First-principles data

## trigonal YSc3In2N6 (yttrium scandium indium nitride) (space group P-3m1), neutral In monovacancy (V_{In}), simulation box of 36 atoms
DFT (PBEsol) results
remark: doubtful: the moment doesn't fit the electron count, so bands are partly filled on this k-mesh
net spin magnetic moment per cell: 1.79 Bohr magnetons
highest spin magnetic moment among all atomic sites: 0.237 Bohr magnetons

## monoclinic ZrO2 (space group P21/c), Mg substituting for Zr, 1 in 8
r2SCAN meta-GGA results
net spin magnetic moment per cell: 2 Bohr magnetons
highest spin magnetic moment among all atomic sites: 0.655 Bohr magnetons

## Hg3Te2Cl2 (space group I213), As substituting for Te, 1 in 8
DFT (PBEsol) results
net spin magnetic moment per cell: 1 Bohr magnetons
highest spin magnetic moment among all atomic sites: 0.250 Bohr magnetons

## rhombohedral Mg2InVO6 (magnesium indium vanadium oxide) (space group R3), neutral In monovacancy (v_{In}), simulation box of 40 atoms
DFT (PBEsol) results
net spin magnetic moment per cell: 3 Bohr magnetons
highest spin magnetic moment among all atomic sites: 0.512 Bohr magnetons

## Na2Ti3O7-type Li2Ti3O7, Ta replacing Ti (Ta_{Ti}) (site 3 of 3), substituted fraction x = 1/12
DFT (PBEsol) results
remark: doubtful
net spin magnetic moment per cell: 0.333 Bohr magnetons
highest spin magnetic moment among all atomic sites: 0.048 Bohr magnetons

## Cd5ZnSe5Te (space group P3), As substituting for Se (site 2 of 3), 1 in 15
DFT (PBEsol) results
remark: doubtful
net spin magnetic moment per cell: 0.500 Bohr magnetons
highest spin magnetic moment among all atomic sites: 0.107 Bohr magnetons

## monoclinic Rb2LaBiSe4 (rubidium lanthanum bismuth selenide) (space group P2/m), Zn replacing Bi (Zn_{Bi}), substituted fraction x = 1/4
r2SCAN+D3(BJ)-ATM results
net spin magnetic moment per cell: 1 Bohr magnetons
highest spin magnetic moment among all atomic sites: 0.366 Bohr magnetons

## tetragonal MgZr6Al intermetallic (space group P4/mmm), Mn replacing Mg (Mn_{Mg}), substituted fraction x = 1/4
HSE06 hybrid DFT results
remark: doubtful
net spin magnetic moment per cell: 3.698 Bohr magnetons

## 413 MAX phase Ti4AlN3, Ca replacing Ti (Ca_{Ti}) (3-fold site), 12.5% Ca doping
DFT (PBEsol) results
remark: doubtful
net spin magnetic moment per cell: 0.469 Bohr magnetons
highest spin magnetic moment among all atomic sites: 0.075 Bohr magnetons

## cubic AlVO4 (aluminum vanadium oxide) (space group F-43m), Ge replacing vanadium (Ge_{V}), substituted fraction x = 1/4
LDA+U results
remark: doubtful
net spin magnetic moment per cell: 0.202 Bohr magnetons
highest spin magnetic moment among all atomic sites: 0.037 Bohr magnetons

## rhombohedral Al5P3AsSb (space group R3m), Te replacing P (Te_{P}) (site 2 of 3), substituted fraction x = 1/12
HSE06 hybrid DFT results
remark: doubtful
net spin magnetic moment per cell: 0.000 Bohr magnetons
highest spin magnetic moment among all atomic sites: 0.000 Bohr magnetons

## tetragonal Ti2GeO6 (space group P42/mnm), Sb replacing Ti (Sb_{Ti}), substituted fraction x = 1/8
r2SCAN meta-GGA results
remark: doubtful
net spin magnetic moment per cell: 0.260 Bohr magnetons
highest spin magnetic moment among all atomic sites: 0.099 Bohr magnetons

## perovskite YTiO3 (space group Pnma), Cl substituting for O (5-fold site), 1 in 24
r2SCAN+D3(BJ)-ATM results
net spin magnetic moment per cell: 9 Bohr magnetons
highest spin magnetic moment among all atomic sites: 0.858 Bohr magnetons

## trigonal Cu4Ga3AlO8 (copper gallium aluminum oxide) (space group P-3m1), N replacing O (N_{O}) (site 1 of 4), 12.5% N doping
DFT (PBEsol) results
remark: doubtful: the moment doesn't fit the electron count, so bands are partly filled on this k-mesh
net spin magnetic moment per cell: 0.667 Bohr magnetons
highest spin magnetic moment among all atomic sites: 0.273 Bohr magnetons

## cubic LiTaCoAl intermetallic (space group F-43m), neutral Al antisite on the Ta site (Al_{Ta}), simulation box of 32 atoms
DD-RSH-CAM results
remark: doubtful: the moment doesn't fit the electron count, so bands are partly filled on this k-mesh
net spin magnetic moment per cell: 2.25 Bohr magnetons
highest spin magnetic moment among all atomic sites: 2.049 Bohr magnetons

## double perovskite Ca2MnWO6, neutral W antisite on the Mn site (W_{Mn}), simulation box of 40 atoms
r2SCAN meta-GGA results
remark: not the ground state
net spin magnetic moment per cell: 17 Bohr magnetons
highest spin magnetic moment among all atomic sites: 4.256 Bohr magnetons

## delafossite ScCuO2 (space group R-3m), Nb replacing Sc (Nb_{Sc}), substituted fraction x = 1/7
mBJ results
remark: doubtful
net spin magnetic moment per cell: 2 Bohr magnetons
highest spin magnetic moment among all atomic sites: 1.623 Bohr magnetons

## trigonal AlSnO3 (aluminum tin oxide) (space group P-31m), Zn replacing Al (Zn_{Al}), substituted fraction x = 1/6
r2SCAN meta-GGA results
net spin magnetic moment per cell: 1 Bohr magnetons
highest spin magnetic moment among all atomic sites: 0.158 Bohr magnetons

## GaAl2As3 (space group P63mc), Ge substituting for As (next to 4 Al), 1 in 24
mBEEF results
remark: doubtful: the moment doesn't fit the electron count, so bands are partly filled on this k-mesh
net spin magnetic moment per cell: 0.556 Bohr magnetons
highest spin magnetic moment among all atomic sites: 0.135 Bohr magnetons

## monoclinic Cs2Li3I5 (cesium lithium iodide) (space group C2/m), Te replacing I (Te_{I}) (3-fold site), 10% Te doping
r2SCAN meta-GGA results
net spin magnetic moment per cell: 1 Bohr magnetons
highest spin magnetic moment among all atomic sites: 0.511 Bohr magnetons

## triclinic Ga8Te2Se5S (space group P1), Bi replacing Te (Bi_{Te}) (site 2 of 2), substituted fraction x = 1/4
SOGGA results
remark: doubtful: the moment doesn't fit the electron count, so bands are partly filled on this k-mesh
net spin magnetic moment per cell: 0.556 Bohr magnetons
highest spin magnetic moment among all atomic sites: 0.139 Bohr magnetons

## cuprite (Cu2O), Mo replacing Cu (Mo_{Cu}), substituted fraction x = 1/32
r2SCAN meta-GGA results
net spin magnetic moment per cell: 5 Bohr magnetons

## trigonal Ga6P3AsSb2 (space group P3m1), neutral Ga monovacancy (V_{Ga}) (site 4 of 6), simulation box of 36 atoms
mBEEF results
remark: doubtful: the moment doesn't fit the electron count, so bands are partly filled on this k-mesh
net spin magnetic moment per cell: 1.75 Bohr magnetons
highest spin magnetic moment among all atomic sites: 0.233 Bohr magnetons

## tetragonal K2Li2SSe (space group P4mm), N replacing S (N_{S}), substituted fraction x = 1/4
r2SCAN+rVV10 results
net spin magnetic moment per cell: 1 Bohr magnetons
highest spin magnetic moment among all atomic sites: 0.708 Bohr magnetons

## monoclinic Cd4Zn2S5Te (space group Cm), neutral Cd monovacancy (V_{Cd}) (site 1 of 4), simulation box of 24 atoms
r2SCAN meta-GGA results
remark: doubtful: the moment doesn't fit the electron count, so bands are partly filled on this k-mesh
net spin magnetic moment per cell: 1 Bohr magnetons
highest spin magnetic moment among all atomic sites: 0.217 Bohr magnetons

## trigonal Ga3AlP4 (gallium aluminum phosphide) (space group P3m1), Ni replacing Al (Ni_{Al}) (site 1 of 2), substituted fraction x = 1/6
r2SCAN+rVV10 results
remark: doubtful: the moment doesn't fit the electron count, so bands are partly filled on this k-mesh
net spin magnetic moment per cell: 2.75 Bohr magnetons
highest spin magnetic moment among all atomic sites: 1.247 Bohr magnetons

## tetragonal In7FeP8 (indium iron phosphide) (space group P-4m2), far configuration
OFR2 results
remark: doubtful: the moment doesn't fit the electron count, so bands are partly filled on this k-mesh
net spin magnetic moment per cell: 8.92 Bohr magnetons
highest spin magnetic moment among all atomic sites: 3.355 Bohr magnetons

## Ba2V3O9 (space group P21), Nb substituting for V (site 3 of 3), 1 in 6
AM05 results
net spin magnetic moment per cell: 2 Bohr magnetons
highest spin magnetic moment among all atomic sites: 1.674 Bohr magnetons

## monoclinic CrPO5 (space group Cc), neutral P monovacancy (V_{P}), simulation box of 28 atoms
DFT (PBEsol) results
net spin magnetic moment per cell: 1 Bohr magnetons
highest spin magnetic moment among all atomic sites: 0.217 Bohr magnetons

## trigonal K3BiAs6Se12 (space group P-3), neutral As monovacancy (V_{As}), simulation box of 44 atoms
DFT (PBEsol) results
net spin magnetic moment per cell: 1 Bohr magnetons
highest spin magnetic moment among all atomic sites: 0.213 Bohr magnetons

## hexagonal Co3PdNi2 intermetallic (space group P-6m2), neutral Co monovacancy (V_{Co}) (next to 6 Co, 3 Ni and 3 Pd), simulation box of 54 atoms
BEEF-vdW results
remark: doubtful
net spin magnetic moment per cell: 58.78 Bohr magnetons

## rhombohedral Ti4Pt4Ge3Si (space group R3m), neutral Ge monovacancy (V_{Ge}) (site 3 of 3), simulation box of 36 atoms
DFT (PBEsol) results
remark: doubtful
net spin magnetic moment per cell: 0.444 Bohr magnetons
highest spin magnetic moment among all atomic sites: 0.068 Bohr magnetons